We ran r2SCAN molecular dynamics on one impact of a neutral 25 eV Ar atom on hydroxylated α-Al2O3(0001), with 15.3 bridging OH per nm² (incident along the normal, aimed at a point 0.1 Å from the highest Al atom, on a line that passes 1.63 Å from H 0.8 Å above the top and 1.67 Å from H 0.8 Å above the top, slab at 0 K) (remark: not checked against measurements; one trajectory, not a mean) and found that its exit angle of the reflected Ar (from the normal) is 7 degrees and its scattering angle of the reflected Ar (from its incident direction) is 173 degrees.